Computed values

Task: estimate the r²SCAN+D3(BJ) result for orthorhombic niobium molybdenum selenide NbMo3Se8 (Pmm2) ((001) biaxial strain, ε = -2.25%) (remark: doubtful).
Answer: D(E) averaged from about 0.4 eV below to about 0.4 eV above E_F 0.257 states/eV per atom